LiBi (R3̄m) was studied in TPSS (remark: doubtful), where its energy relative to the P4/mmm structure equals 28.07 meV/atom.